Computed values

triclinic Sn4Si2TeSe2S5 [P1, triclinic] / r²SCAN+rVV10 / shear modulus: 12 GPa / Young's modulus: 30 GPa
B2 NiGa [Pm-3m] / DFT (PBEsol) / shear modulus: 50 GPa / Young's modulus: 137 GPa
CaAu2Ga8 [I4/mmm] / DFT (PBEsol) / shear modulus: 19 GPa / Young's modulus: 51 GPa
triclinic CdVO3 [P-1, triclinic] / r²SCAN+U / shear modulus: 52 GPa / Young's modulus: 140 GPa
trigonal Fe5Ge6Te6 [P-3m1, trigonal] / r2SCAN meta-GGA / shear modulus: 17 GPa / Young's modulus: 43 GPa
cubic neodymium digermanate [Fd-3m, cubic] / r2SCAN meta-GGA / shear modulus: 107 GPa / Young's modulus: 273 GPa
monoclinic Li3Ti3Ta2Co5Ge5 [C2, monoclinic] / r²SCAN+rVV10 / shear modulus: 106 GPa / Young's modulus: 265 GPa
monoclinic trilead diarsenate [P2_1/c, monoclinic] / r2SCAN meta-GGA / shear modulus: 25 GPa / Young's modulus: 64 GPa
MoSeS [P-3m1] / r²SCAN+rVV10 / shear modulus: 29 GPa / Young's modulus: 74 GPa
trigonal ScAlCO [P3m1, trigonal] / r²SCAN+rVV10 / shear modulus: 129 GPa / Young's modulus: 314 GPa
rhombohedral TiTa3O6 [R-3, rhombohedral] / r²SCAN+U / shear modulus: 83 GPa / Young's modulus: 215 GPa
Heusler Co2HfSn / r2SCAN meta-GGA / shear modulus: 93 GPa / Young's modulus: 236 GPa
hexagonal ruthenium monoarsenide [P6_3/mmc, hexagonal] / r2SCAN meta-GGA / shear modulus: 73 GPa / Young's modulus: 193 GPa
tetragonal NiRuSi4 [P4/mmm, tetragonal] / r2SCAN meta-GGA / shear modulus: 52 GPa / Young's modulus: 143 GPa
monoclinic Ba2Sr3P3H [C2/m, monoclinic] / r2SCAN meta-GGA / shear modulus: 24 GPa / Young's modulus: 60 GPa
orthorhombic Ba3SnTe [Pnma, orthorhombic] / r2SCAN meta-GGA / shear modulus: 8 GPa / Young's modulus: 21 GPa